Calculated properties

Calculations on Ga-doped tetragonal (P42/nmc) Hf0.5Zr0.5O2 with Ga on 6.25% of cation sites and compensating vacancies on 1.56% of O sites (clamped to the polar phase's (111) plane at 0% biaxial strain, in its own lowest orientation, one quasi-random Hf15Zr15Ga2O63 cell) with r2SCAN+rVV10 (remark: the tetragonal cell is distorted, and is tetragonal only on average) yield an effective coordination number (ECN) of Ga of 4.0, a mean Ga bond length of 1.892 angstrom, an effective coordination number (ECN) of Hf of 6.3, a mean Hf bond length of 2.122 angstrom, an effective coordination number (ECN) of Zr of 6.5 and a mean Zr bond length of 2.147 angstrom. With r2SCAN+rVV10, we obtain for a neutral Sn atom on Si's site in H-saturated Si(001)-(2×1) surface (2.36 nm² cell) (remark: its k-points omit Γ, so the gap may be too wide) a theoretical gap of the thin slab with its surface states (with Sn in the sixth atomic layer) of 1.36 eV and a theoretical gap of the thin slab with its surface states (with Sn in the ninth atomic layer) of 1.35 eV. With transition-state theory on r2SCAN+rVV10, we obtain for tricarbonyl(trimethylenemethane)ruthenium adsorbed on amorphous Ta2O5 with 4.7 OH per nm² (1.27 nm² cell, gas at 10 Pa) (remark: not checked against measurements; one patch of a glass that a learned potential made; the slab has a lower form) a log10 of the equilibrium fractional coverage of the molecular (non-dissociated) precursor state at 250 °C, ignoring its reactions of -5.1. Calculations on an isolated pair of neutral Kr and Au atoms (lowest electronic state found, the interaction energy over the bare nuclei's repulsion) with scalar-relativistic r2SCAN (remark: not checked against measurements) yield a Coulomb screening function at an internuclear distance of 1.4 Å of 0.00141, a Coulomb screening function at an internuclear distance of 1.5 Å of 0.000987, a Coulomb screening function at an internuclear distance of 1.6 Å of 0.000685, a Coulomb screening function at an internuclear distance of 1.8 Å of 0.000321, a Coulomb screening function at an internuclear distance of 2 Å of 0.000144 and a Coulomb screening function at an internuclear distance of 2.2 Å of 6.13e-05. With scalar-relativistic Hartree-Fock, we obtain for the isolated neutral Cl–Ag diatomic system (lowest electronic state found, head-on collision, by centre-of-mass energy) (remark: not checked against measurements) a r_min at 1000 eV of 0.568 angstrom and a r_min at 3000 eV of 0.3864 angstrom. Calculations on C substituting for Sb (C_Sb) in zinc-blende AlSb (charge -1) with DFT-PBEsol yield a direction-independent on-site spring constant k of carbon of 12.8 eV/Å². With ωB97M-V without VV10//ωB97X-D3(BJ), we obtain for gaseous Sb(iPr)Cl2 (name: dichloro(isopropyl)antimony) a net dipole moment of 3.21 D. With r2SCAN+rVV10, we obtain for the reaction Si-F + H2O → Si-OH + HF of one molecule with one Si-F bond in fluorosilicate glass (SiOF) with 7% F (modelled as Si36F8O68) (at one 1.58 Å bond picked as typical, with the attacked Si bonded to F at 1.58, O at 1.60, O at 1.61 and O at 1.61 Å, and the leaving F to 1 Si) (remark: the glass is a bond-switching model) a zero-point energy correction to the pre-reaction complex energy (relative to the free gas and the empty glass) of 0.11 eV, a zero-point energy correction to the transition-state energy relative to the free gas and the empty glass of -0.01 eV and a change in zero-point energy on reaction, from the free gas and the empty glass to the reacted glass and the free by-product of -0.01 eV. Calculations on a vacancy of O next to a vacancy of O in ZrSiO4 in I41/amd (in its lowest form at each charge) with DFT-HSE06 (remark: not checked against measurements) yield an algebraically smallest eigenvalue of P_ij, the elastic dipole tensor, in the 0 charge state (positive if the crystal expands) of -10.7 eV, an intermediate eigenvalue of the elastic dipole tensor in charge state 0 (positive for lattice expansion) of -4.4 eV and a largest eigenvalue of the defect force-dipole tensor at charge 0 (positive when the defect expands the lattice) of -4.2 eV. With DD-RSH-CAM, we obtain for Al in an interstitial position (Al_i) in B-Nb2O5 in C2/c, No. 15 (remark: a lower state may be missing; this method missed its lab check on levels) a 300 K emission peak width (FWHM) for capture of a VBM hole by the +2 charge state of 0.74 eV. Calculations on B substituting for C (B_C) in 3C-SiC in F-43m, No. 216 (3C polytype, charge +1, spin 1, about C3v symmetry, nucleus: Si with 4 C at 1.88 to 1.89 Å, 3.64 Å from the atom with the most spin, mean of 3 alike) with DFT-HSE06 (remark: the ground state is unsure; the isotropic part lacks core polarization) yield a Fermi-contact hyperfine coupling a for silicon-29 of 3.91 MHz and an anisotropic ²⁹Si hyperfine constant b (A∥ = a + 2b) of -0.14 MHz. With ωB97X-D3(BJ), we obtain for gaseous TeMe(CF3)⁻ (doublet, anion of: methyl(trifluoromethyl)tellurium) a minimum center–ligand bond length r(Te–C) of 2.148 angstrom, a longest Te–C distance from the central atom to a ligand of 2.647 angstrom and an angle between two Te–C bonds of 78 deg. Calculations on the gas-phase abstraction Cu(iPr-amd) + OH → Cu(CH3CH(CH3)NC(CH2)NCH(CH3)CH3) + H2O (iPr-amd: N,N'-diisopropylacetamidinate) with PBE0-D3(BJ)//ωB97X-D3(BJ) (remark: the same calculation in ωB97M-V missed its lab check on activation energies) yield an activation enthalpy at 298 K relative to the separated reactants on the doublet surface of -70.1 kJ/mol. Calculations on Mo(321) with adsorbed CH3CH2C(O)CCCHCHCH with rev-vdW-DF2 yield a q_ads (Bader) of -2.66 e, a work function shift on adsorption at 1 adsorbate per 1.11 nm² of -0.40 eV and a largest harmonic frequency of the adsorbed species of 3028 cm-1. Calculations on the gas-phase dissociative electron attachment e⁻ + Hf(MeCp)(NMe2) → Hf(MeCp) + NMe2⁻ with r2SCAN-D4//ωB97X-D3(BJ) (remark: not checked against measurements; a ground state's spin is unsure) yield a thermodynamic threshold energy at 0 K of 3.34 eV. Calculations on an In atom (with a share of the trapped electrons; neighbours O at 2.08, 2.09 and 2.18 Å; nearest metal Ga at 2.60 Å; 2.91 Å from the defect) at interstitial H (charge -1; as a hydroxyl; nearest metals Zn at 2.3 Å, In at 2.6 Å, Zn at 2.9 Å, In at 2.9 Å and Ga at 2.9 Å) in amorphous InGaZnO4 of low density (5.53 g/cm³) with r2SCAN ΔSCF (remark: not checked against measurements; a learned potential made the glass; metals trap two of the electrons, and in HSE06 such forms are almost never as stable as charge +1; without the cell's charged background, about 0.2 eV higher per unit of positive charge) yield a ΔBE(In 3d) relative to the In mean in the defect-free film of -0.25 eV. Calculations on the etch step (*Si)SiH3 + HF(g) → *SiH + SiH3F(g) (HF breaking the last Si-Si back bond) on Si(111), with one H on each top Si atom (1.15 nm² cell) with r2SCAN+rVV10 (remark: not checked against measurements) yield an adsorption energy E_ads prior to reaction, with negative values for exothermic adsorption of -0.16 eV, a ΔE_r from isolated reactants to desorbed products of -0.98 eV, an E(adsorbed products) − E(separated reactants) of -1.07 eV and a desorption energy (E_des) of the gas-phase product of 0.09 eV. Calculations on the gas-phase reaction MoO2(acac)2 → MoO2(acac) + acac (acac: acetylacetonate) with a collision-limit estimate on ωB97M(2)//PBE0-D3(BJ) with Lindemann falloff (remark: not checked against measurements) yield an upper bound on the rate constant as log10(k/s⁻¹), 300 °C, 100 Pa N2 of -8.4. With r2SCAN+rVV10//rev-vdW-DF2, we obtain for Si adlayer on the Ru(10-15) surface (1.35 nm² cell) a mean energy of formation per adsorbate from SiH4(g) and H2(g) at 0.7 per nm² of -2.45 eV, a mean energy of formation per adsorbate from SiH4(g) and H2(g) at 3.0 per nm² of -2.23 eV, a mean energy of formation per adsorbate from SiH4(g) and H2(g) at 5.9 per nm² of -2.10 eV, a mean energy of formation per adsorbate from SiH4(g) and H2(g) at 7.4 per nm² of -1.97 eV, a mean energy of formation per adsorbate from SiH4(g) and H2(g) at 8.9 per nm² of -1.82 eV and a mean energy of formation per adsorbate from SiH4(g) and H2(g) at 11.8 per nm² of -1.57 eV. With detailed balance with unit sticking on optB88-vdW//rev-vdW-DF2, we obtain for Al(CH3)ClI(ads) on Al3Sc(111) with Al/Sc termination (remark: the same calculation in rev-vdW-DF2 missed its lab check on binding energies; some starts fell apart, so it may be short-lived) a lg(k_des/s⁻¹) at T = 200 °C of -4.3, a lg(k_des/s⁻¹) at T = 300 °C of -0.5 and a lg(k_des/s⁻¹) at T = 400 °C of 2.0. Calculations on a Ga atom (bonded to 4 O at 1.82 to 1.89 Å) in amorphous In-Ga-Zn-O (In:Ga:Zn = 1:3:2) (defect-free, quenched sample 3) with LAK on r2SCAN geometries (remark: such values missed their lab check; a learned potential made the glass) yield a ⁷¹Ga quadrupolar coupling constant C_Q of -17.6 MHz. With scalar-relativistic MP2, we obtain for the isolated neutral Sc–Rb diatomic system (lowest electronic state found, head-on collision, by centre-of-mass energy) (remark: not checked against measurements) a r_min at 1 eV of 2.751 angstrom, a r_min at 3 eV of 2.146 angstrom, a r_min at 10 eV of 1.746 angstrom, a r_min at 30 eV of 1.418 angstrom, a r_min at 100 eV of 1.083 angstrom and a r_min at 300 eV of 0.814 angstrom. With DFT-r2SCAN, we obtain for a rocksalt (RS) AlN supercell with 6.25 substitutional Be atoms per 100 cation sites and 2.08 compensating vacancies per 100 N sites (stress-free, one quasi-random Al45Be3N47 cell) (remark: the same calculation in r2SCAN+rVV10 missed its lab check) an energy difference from the wurtzite phase, E − E_wurtzite of 320.3 meV per formula unit. Calculations on an isolated slab with 8 metal-atom layers built from bulk P42/nmc ZrO2 in the (112) orientation (indexed on a 3.6 × 3.6 × 5.2 Å cell, at -3% biaxial strain, bare) with r2SCAN+rVV10 (remark: not checked against measurements; it may have no barrier to the lower form; only metastable) yield a mean effective coordination number CN_eff for cation plane 1 from the top surface and its counterpart from the bottom surface of 5.6, a mean effective coordination number CN_eff for cation plane 2 from the top surface and its counterpart from the bottom surface of 6.4, a mean effective coordination number CN_eff for cation plane 3 from the top surface and its counterpart from the bottom surface of 7.1 and a mean effective coordination number CN_eff for cation plane 4 from the top surface and its counterpart from the bottom surface of 6.5.